DFT results

Formula & Space group & Functional & Result & experiment \\
\hline
NaGd2O2 & I4/mmm & r2SCAN+rVV10 & density 4.85 g/cm³; energy above competing phases 114 meV/atom; cohesive energy 5.48 eV/atom; states at Fermi level 0.25 per eV per atom & - \\
Sr9C28O6 & P-3 & r2SCAN+rVV10 & density 3.92 g/cm³; energy above competing phases 67 meV/atom; cohesive energy 6.65 eV/atom; states at Fermi level 0.24 per eV per atom & - \\
Ga2WN4 & Fd-3m & r2SCAN & density 8.36 g/cm³; energy above competing phases 238 meV/atom; cohesive energy 5.01 eV/atom & - \\
Ba2LaC10O3 & P21/c & r2SCAN & density 4.22 g/cm³; energy above competing phases 5 meV/atom; cohesive energy 6.91 eV/atom; states at Fermi level 0.17 per eV per atom & - \\
thallium molybdate (Tl2MoO4) & Fd-3m & r2SCAN & density 7.09 g/cm³; energy above competing phases 41 meV/atom; cohesive energy 4.64 eV/atom & - \\
Fe6GeSb3 & R3m & r2SCAN & density 7.92 g/cm³; energy above competing phases 113 meV/atom; cohesive energy 3.88 eV/atom; states at Fermi level 0.26 per eV per atom & - \\
CsBa4O4 & I4/m & r2SCAN & density 5.40 g/cm³; energy above competing phases 128 meV/atom; cohesive energy 4.57 eV/atom; states at Fermi level 0.12 per eV per atom & - \\
BaTiO3 & C2221 & r2SCAN & density 5.66 g/cm³; cohesive energy 6.41 eV/atom & BaTiO3 (phase not stated): density 6.02 g/cm³ (with 0.45 wt% Fe2O3) \\
Rb2AlO(BO3) & P-6 & r2SCAN & density 3.08 g/cm³; cohesive energy 5.32 eV/atom & - \\
KBiSe2 & Fd-3m & r2SCAN+rVV10 & density 5.68 g/cm³; energy above competing phases 18 meV/atom; cohesive energy 3.12 eV/atom & - \\
ordered Mg0.5Cd0.5As2 & Pc & r2SCAN & density 4.44 g/cm³; energy above competing phases 41 meV/atom; cohesive energy 2.64 eV/atom & - \\
(C2H6)(S12) & R-3m & r2SCAN+rVV10 & density 1.80 g/cm³; energy above competing phases 18 meV/atom; cohesive energy 3.40 eV/atom & - \\